DFT results

At the vdW-DF2 level, atomic Br adsorbed on Ir(111), with a quarter layer of O in fcc hollows (2×2) (coverage of 0.98 nm⁻²) shows a closest bonding distance of adsorbate Br to surface Ir of 2.53 Å.